Calculated properties

Within DFT-LDA, silver cobalt oxide (P4/mmm, no. 123) (at p = 16 GPa) (remark: not the ground state) is found to have a density of electronic states g(E) within roughly 0.2 eV on either side of the Fermi level of 1.210 states/eV per atom, a mean Fermi speed of 2.014 10⁵ m/s, a spin polarization P close to the Fermi level of -76.50 % and a largest on-site spin moment of 2.614 μB.